Si3N4/Al0.25Ga0.75N (polar faces), Si atom (bonded to 2 N at 1.81 to 1.84 Å and 2 Si at 2.25 to 2.31 Å; 1.1 Å from the defect's centre; 3.7 Å into the amorphous Si3N4 from the interface at the N face (000-1) of Al0.25Ga0.75N) at an N vacancy (charge 0; spin moment 1 μB; 3.7 Å into the amorphous Si3N4 from the interface at the N face (000-1) of Al0.25Ga0.75N) in a stack
functional: PBEsol ΔSCF on HSE06 geometries
remark: atoms' shifts narrowly missed their lab check; one small model of the interface; the mean of any spin-split line; the carrier is trapped on other atoms nearby; the frozen core made Si's shifts 12% too large in test molecules
Si 2p XPS peak shift toward higher binding energy from the average position inside the amorphous Si3N4 before the defect is introduced: -0.96 eV

*AlH(CH3)2Cl + *TiCl3 → *Ti(CH3)Cl3 + *AlH(CH3)Cl on Al-terminated Al3Ti(110)
functional: RPBE//rev-vdW-DF2
remark: this method puts whole depositions too far uphill
energy change of the surface reaction, each species adsorbed on its own: -0.43 eV

Zn-decorated Σ3 (112)[1-10] coherent twin boundary of bcc W, on W sites, solute coverage 8.13 atoms/nm²
functional: LAK + Landauer transport
remark: the same calculation in r2SCAN missed its lab check on pure metals' clean boundaries; may not be converged
increase in resistance-area product over the clean boundary: 0.86 fΩ m²
resistance-area product: 1.96 fΩ m²
R̄: 59.0 %
G/A (Landauer): 0.3003 ×10¹⁵ S/m²

Mo3Al (space group Pm-3n), P trapped at a vacancy of Mo, P next to 11 Mo and 1 Al, one Al atom moved from its own site to a site of Mo, including the vacancy's formation, P taken from P2 gas, removed Mo referred to the pure element
functional: r²SCAN+rVV10 on rescaled r²SCAN geometries
remark: not checked against measurements
E_sol (no ZPE): -0.31 eV
solution energy including r2SCAN zero-point energy: -0.29 eV

C_i in the amorphous HfO2 plus amorphous SiO2 stack between TiN(001) electrodes, with an excess O areal density of 1.7 nm⁻², in the electrode's outer plane at interface 1 (with the amorphous HfO2), 8.6×10¹³ per cm²
functional: LAK
remark: one site in one model; includes a wider rearrangement of the stack; not checked against measurements
formation energy at the electrode's Fermi level (against graphite): 1.47 eV

the gas-phase ligand exchange SiHCl2CH2CH3 + Zn(C2H5)2 → SiCl2(CH2CH3)2 + ZnH(C2H5)
functional: ωB97M-V//ωB97X-D3(BJ)
remark: not checked against measurements
heat of reaction ΔH at 298 K: -45.6 kJ mol⁻¹
reaction Gibbs energy Δ_rG at 100 °C and 1 bar: -37.7 kJ mol⁻¹
reaction Gibbs energy Δ_rG at 200 °C and 1 bar: -36.0 kJ mol⁻¹
reaction Gibbs energy Δ_rG at 300 °C and 1 bar: -34.6 kJ mol⁻¹
reaction Gibbs energy Δ_rG at 400 °C and 1 bar: -33.2 kJ mol⁻¹

gas-phase reaction WOF4 + H2O2 → WO(OOH)F3 + HF
functional: ωB97X-D3(BJ)
length of the newly formed W–O bond in the first product: 1.92 Å
Mayer's bond order for the new tungsten-oxygen bond in the first-listed product: 1.22
Hirshfeld partial charge on the W atom of the first product: 0.91 e
new H–F bond length in the second product: 0.93 Å
second-product Mayer bond order for the newly created H–F bond: 0.97

reaction Ir(C2H4)2(acac)* + O* → Ir(CH3C(O)CC(CH3)O)(C2H4)2* + OH* on Ir(111) precovered with 7.4 O per nm², 1.61 nm² cell, acac: acetylacetonate
functional: harmonic transition-state theory on RPBE//rev-vdW-DF2
remark: may be too fast, as any rise to the separated fragments isn't counted
log10 of the forward rate constant in s⁻¹ at 200 °C, per site at unit coverages: -0.7
log10 of the forward rate constant in s⁻¹ at 300 °C, per site at unit coverages: 1.7
log10 of the forward rate constant in s⁻¹ at 400 °C, per site at unit coverages: 3.4